Simulation summary

[DD-PBE0] GaGeO3 (P-31m), -3.6% uniaxial strain along [11-20]: computed minimum direct energy gap = 5.179 eV
[r²SCAN] Ti6PdAs2 (P-62m): atomic volume = 16.2 Å³/atom
[r²SCAN] AgBi3S6 (P-1), under uniaxial strain of +0.8% in the [010] direction: unit cell dimension a = 4.198 Å, cell length b = 7.008 Å, c-axis lattice parameter = 8.761 Å, crystal density = 6.207 g/cc, mean nearest-neighbor separation = 2.586 Å, shortest bond length from S to its first coordination sphere = 2.410 Å
[GFN1-xTB (tight binding)] AlB3As4 (R3m), external pressure of 10 GPa: density of states within about 0.2 eV of the Fermi energy = 0.081 states/eV per atom
[rev-vdW-DF2] PbF4 (I4/mmm) (remark: without LO-TO splitting): highest Γ-point phonon frequency = 566 cm-1
[PET-OMat-S (machine-learned potential)] MgCd2Hg2S5 (R3m): frequency of the lowest Γ-point optical mode (negative values denote imaginary frequencies) = 21.02 cm-1
[r²SCAN+SOC] TaMo2 (P4/mmm): atomic volume = 16.3 Å³/atom
[GGA-PBEsol] RuRh3 (Pm-3m): atomic volume = 13.4 Å³/atom
[GFN1-xTB (tight binding)] GaAlP2 (R3m): atomic volume = 21.9 Å³/atom
[HISS] Al3AsSb2 (P63mc): electron band mass = 0.16 m₀
[GGA-PBEsol] NaLiRaSnSe4 (I-4), under uniaxial strain of +3.6% in the [001] direction: frequency of the lowest Γ-point optical mode (negative values denote imaginary frequencies) = 52.79 cm-1, one-third of the trace of the high-frequency dielectric tensor = 5.746, directionally averaged long-wavelength refractive index = 2.397, refractive index difference n_e − n_o = -0.012
[PET-MAD-S 1.6 (machine-learned potential)] W2VSi2C5 (P3m1): atomic volume = 11.4 Å³/atom
[HSE] GaAl2As3 (I-4m2), under uniaxial strain of +2% in the [001] direction: computed minimum direct energy gap = 2.101 eV
[HSE] Fe3PtNi2 (Cmmm): heat of formation = -0.33 eV atom⁻¹
[HISS+SOC] NaAg4Cl5 (I4/mmm), under uniaxial strain of -0.75% in the [001] direction: atomic volume = 21.8 Å³/atom
[GGA-PBEsol] Hf5ScRu4Ga2 (I4/mmm): heat of formation = -0.62 eV atom⁻¹
[GGA-PBEsol] LiLuOS (P4/nmm): frequency of the lowest Γ-point optical mode (negative values denote imaginary frequencies) = 56.93 cm-1, one-third of the trace of the high-frequency dielectric tensor = 5.382, orientation-averaged phonon thermal conductivity at room temperature = 7.777 W/m·K, phonon thermal conductivity perpendicular to the c-axis at room temperature = 10.24 W/m·K, c-axis lattice thermal conductivity at room temperature = 2.860 W/m·K, average lattice thermal conductivity of the isotopically pure crystal at room temperature = 7.975 W/m·K
[r²SCAN+D3(BJ)] Sc3AsS2Se4 (Cm), under uniaxial strain of +2.25% in the [010] direction: longest As–X distance (X = first-shell neighbor) = 2.537 Å, mean transverse normal strain = -0.515 %
[GGA-PBEsol] Ta4GaInC2 (P-6m2): heat of formation = -0.53 eV atom⁻¹
[r²SCAN+D3(BJ)] Li2TeI6 (P-31m): atomic volume = 35.2 Å³/atom
[GGA-PBEsol] Mg2SeTe (I-42d), under biaxial strain of +1.5% in the (100) plane: strain-induced change in total energy = 1.418 meV/atom, average in-plane stress (σ_xx + σ_yy)/2 (tensile > 0) = 0.511 GPa
[GGA-PBEsol] YAu2Al2 (I4/mmm): density of states within about 0.2 eV of the Fermi energy = 0.498 states/eV per atom, ħω_p (directional average) = 5.961 eV, ab-plane unscreened plasma frequency = 6.200 eV, Drude ħω_p (c-axis component) = 5.450 eV, direction-averaged ρλ = 10.66 10⁻¹⁶ Ω m², basal-plane ρλ = 9.874 10⁻¹⁶ Ω m²
[MACE-MPA-0 (machine-learned potential)] Hf2CrN3 (Immm), under biaxial strain of -1.5% in the (001) plane (remark: without LO-TO splitting): highest Γ-point phonon frequency = 525 cm-1
[LDA] PtNiCuAl3 (P4mm): heat of formation = -0.63 eV atom⁻¹
[r²SCAN+D3(BJ)] BTe (P-3m1): atomic volume = 21.1 Å³/atom
[HSE] MoTaAlC (P-6m2): computed band gap E_g = 0.00 eV
[r²SCAN+D3(BJ)] V2ZrS5Te (P3m1), constrained to the V2MoS5Te lattice: density of states within about 0.2 eV of the Fermi energy = 0.340 states/eV per atom, spin polarization around the Fermi energy = -44.59 %, largest local magnetic moment (spin contribution) = 0.938 Bohr magnetons
[r²SCAN] CdZn3SeTe3 (R3m), external pressure of 4 GPa: total (electronic + ionic) dielectric constant = 9.6
[r²SCAN] Pt2SeS (Fmmm), under uniaxial strain of -0.75% in the [100] direction: atomic volume = 20.1 Å³/atom
[EAM (force field)] MgZrCo (Cmcm) (remark: doubtful: it relaxed to a cell whose proportions differ from the given one's by over 8%): frequency of the lowest Γ-point optical mode (negative values denote imaginary frequencies) = 96.17 cm-1
[HISS] LaYMn2Ru2P4 (C222): atomic volume = 15.4 Å³/atom
[HSE06+BSE] NaZnAsO4 (I-4): lowest direct exciton binding energy = 1.010 eV, n at 589 nm including e–h interaction = 1.756